compound; method; remark; refractive index at 633 nm
Zn0.51In0.33Hf0.08Sn0.08Ox glass; r2SCAN with HSE06's shift; a learned potential made the glass; 2.094